Calculated properties

| Crystal | Space group | Functional | Mean net atomic charge of Cs from Bader analysis [e] | Mean net atomic charge of Se from Bader analysis [e] | Mean net atomic charge of S from Bader analysis [e] |
|---|---|---|---|---|---|
| monoclinic Cs₂SeS₄ | C2/m, no. 12 | r2SCAN+rVV10 | 0.81 | 0.17 | -0.45 |